{"formula": "orthorhombic Al₄PSb₃", "sg": "#25", "xc": "PET-MAD-S 1.6 (machine-learned potential)", "formation energy [eV atom⁻¹]": -0.3}
{"formula": "orthorhombic Au₃In₅Sn₃Sb (gold indium tin antimonide)", "sg": "#38", "xc": "DFT (LDA)", "formation energy [eV atom⁻¹]": -0.1}
{"formula": "trigonal CsLiSO", "sg": "#156", "xc": "SevenNet-0 (machine-learned potential)", "formation energy [eV atom⁻¹]": -0.9}
{"formula": "hexagonal NbReS₄ (niobium rhenium sulfide)", "sg": "#187", "xc": "rev-vdW-DF2", "formation energy [eV atom⁻¹]": -0.8}
{"formula": "orthorhombic CrMoN₂ (chromium molybdenum nitride)", "sg": "#25", "xc": "DFT-PBEsol", "formation energy [eV atom⁻¹]": -0.6}
{"formula": "orthorhombic In₃AlP₃Sb", "sg": "#38", "xc": "DFT (LDA)", "formation energy [eV atom⁻¹]": -0.2}
{"formula": "trigonal LaBiSc₂O₆ (lanthanum bismuth scandium oxide)", "sg": "#164", "xc": "DFT (LDA)", "formation energy [eV atom⁻¹]": -3.2}
{"formula": "Sc2AgCu", "sg": "P4mm", "xc": "PET-MAD-S 1.6 (machine-learned potential)", "formation energy [eV atom⁻¹]": -0.2}
{"formula": "hexagonal intermetallic Eu₈CoAl₃", "sg": "#186", "xc": "PBE+U", "formation energy [eV atom⁻¹]": 0.0}
{"formula": "trigonal GeBi₂Ga₂S₇", "sg": "#164", "xc": "DFT (LDA)", "remark": "doubtful: it includes the strain energy of another functional's geometry", "formation energy [eV atom⁻¹]": -0.4}
{"formula": "LaMoP3", "sg": "Ama2", "xc": "SevenNet-0 (machine-learned potential)", "remark": "doubtful: it relaxed to a cell whose proportions differ from the given one's by over 8%", "formation energy [eV atom⁻¹]": -0.6}
{"formula": "trigonal Be₂ZnCd₃SSe₅", "sg": "#156", "xc": "PET-OMAD-S (machine-learned potential)", "formation energy [eV atom⁻¹]": -0.6}